Calculated properties

Within r2SCAN, YCo$_2$NiB (P4/mmm) is found to have a Curie Weiss temperature of -267 K.

CuAl2O4 (Fd-3m) was studied in r2SCAN, where its Curie Weiss temperature equals -6.5 K.

LaMnGe$_3$ (I4mm) was studied in r2SCAN, where its Curie Weiss temperature equals 204 K.

Sr$_2$Cu$_2$CoAlO$_7$ (Ima2) was studied in r2SCAN, where its Curie Weiss temperature equals -102 K, its fastest magnon speed equals 19 km/s and its slowest magnon speed equals 7.2 km/s.

NbCoRh$_2$ (P4/mmm) was studied in r2SCAN (remark: With all its spins parallel, the crystal lies 2.7 meV per spin above this order in r2SCAN, which is far more than in the model. So its spins don't follow the model, and none of these values can be relied on), where its Curie Weiss temperature equals 328 K.

TiV$_3$ (Fm-3m) was studied in r2SCAN, where its Curie Weiss temperature equals -730 K.

Zr$_2$Mn$_2$Sn (Cmmm) was studied in r2SCAN (remark: With all its spins parallel, the crystal lies 32 meV per spin above this order in r2SCAN, which is far more than in the model. So its spins don't follow the model, and none of these values can be relied on), where its Curie Weiss temperature equals 590 K.

Ti$_5$VMn$_4$ (P4/mmm) was studied in r2SCAN, where its Curie Weiss temperature equals 869 K.

Within r2SCAN, WMnP (Pnma) is found to have a Curie Weiss temperature of 7.6 K and a slowest magnon speed of 38 km/s.

ScFe$_3$C (Pm-3m) was studied in r2SCAN (remark: With all its spins parallel, the crystal lies 20 meV per spin above this order in r2SCAN, which is far more than in the model. So its spins don't follow the model, and none of these values can be relied on), where its Curie Weiss temperature equals 580 K.

Within r2SCAN, Ta$_2$Mn$_3$Co (R-3m) is found to have a Curie Weiss temperature of 563 K.

Within r2SCAN, Sr2FeRuO6 (Fm-3m) is found to have a Curie Weiss temperature of -386 K.

Ca$_2$Co$_2$Ga$_3$ (C2/m) was studied in r2SCAN, where its Curie Weiss temperature equals -8.4 K.

Within r2SCAN, Sc2ZrZn3 (P-3m1) (remark: The state that began with all its spins parallel has lost its moments, and lies 11 meV per spin above this order in r2SCAN, which is far less than parallel spins do in the model. So its spins don't follow the model, and none of these values can be relied on) is found to have a Curie Weiss temperature of -107 K.

Ti$_2$ZnIn$_2$ (Cmmm) was studied in r2SCAN (remark: With all its spins parallel, the crystal lies 7.0 meV per spin above this order in r2SCAN, which is far more than in the model. So its spins don't follow the model, and none of these values can be relied on), where its Curie Weiss temperature equals 260 K.

Mn3CeRa4O12 (R-3m, rhombohedral) was studied in r2SCAN, where its Curie Weiss temperature equals -178 K.

Within r2SCAN, Ta$_2$MoFe (P4/mmm) (remark: With all its spins parallel, the crystal lies 7.2 meV per spin above this order in r2SCAN, which is far less than in the model. So its spins don't follow the model, and none of these values can be relied on) is found to have a Curie Weiss temperature of 210 K.

Within r2SCAN, MnSbO (P4/nmm) is found to have a Curie Weiss temperature of 81 K and a fastest magnon speed of 16 km/s.

VSe3 (P21/m) was studied in r2SCAN, where its Curie Weiss temperature equals -183 K.

Measurements on EuTiO3 (Pm-3m) find a Curie-Weiss temperature of 3.8 K (perovskite). Within r²SCAN+U, perovskite europium titanate (Pm-3m) is found to have a Curie Weiss temperature of 12 K.

Within r2SCAN, Ni$_5$GaSe$_8$ (F-43m) is found to have a Curie Weiss temperature of -137 K, a spin wave stiffness of 1080 meV Å² and an exchange stiffness of 4.9 pJ/m.

ScTiNb (P4/nmm) was studied in r2SCAN (remark: The state that began with all its spins parallel has moments of quite other sizes, and lies 28 meV per spin above this order in r2SCAN, which is far less than in the model. So its spins don't follow the model, and none of these values can be relied on), where its Curie Weiss temperature equals 17 K.

Within r²SCAN+U, Rb$_2$EuCl$_4$ (I4/mmm) is found to have a Curie Weiss temperature of -2.0 K.

Within r2SCAN, Sc$_4$CoRh$_2$ (R-3m) is found to have a Curie Weiss temperature of -79 K.